Calculated properties

[a mean-field microkinetic model on RPBE//rev-vdW-DF2 (worse than guessing on published processes)] thermal ALD Ru on Ru(101̄1), pulse sequence Ru(C5H5)(CO)2(C2H5) → NH₃, doses: 10 Pa for 2 s then 100 Pa for 10 s, with 5 s purges (remark: this model missed its lab check; the model has no sink for the precursor's carbon, so any that stays limits growth; no growth of Ru; that may be false, as this functional puts deposition too far uphill): net Ru growth per cycle (400 °C) = 0.019 atoms/nm²